Calculated properties

r2SCAN+rVV10 predicts that single-layer GaSe stacked on polar single-layer CuBiP$_{2}$Se$_{6}$ (√3×√3 on 1×1 cells, rotated by 30°, the polar layer strained to fit) (remark: not checked against measurements) has an in-plane strain ε$_{xx}$ = ε$_{yy}$ of the CuBiP$_{2}$Se$_{6}$ layer of -0.93 %, a magnitude of ΔV across a lone CuBiP$_{2}$Se$_{6}$ layer on this lattice of 0.298 V and an in-plane strain ε$_{xx}$ = ε$_{yy}$ of the GaSe layer of 0.00 %.